## surface reaction Zn(acac)(ads) → Zn(ads) + acac(ads) on Ni(111), acac: acetylacetonate
rev-vdW-DF2 results
Zn-O distance in the transition state (breaking bond): 2.07 Å
magnitude of the transition state's imaginary frequency (rigid slab): 91 cm-1
net Bader charge on the adsorbate in the transition state: -0.55 e
zero-point correction to the forward barrier: -0.08 eV

## the reaction Zn(C2H5)(hfac)* → Zn(C2H5)* + hfac* on Cu(111), hfac: hexafluoroacetylacetonate
rev-vdW-DF2 results
Zn-O distance in the transition state (breaking bond): 2.17 Å
magnitude of the transition state's imaginary frequency (rigid slab): 22 cm-1
net Bader charge on the adsorbate in the transition state: -0.44 e
zero-point correction to the forward barrier: -0.01 eV